formula; space group; system; theory; remark; min. optical phonon freq. at Γ (imag. as negative) [cm⁻¹]
rubidium lead trifluoride; Pm-3m; pressurized to 2 GPa; DFT (PBE); doubtful; 59.29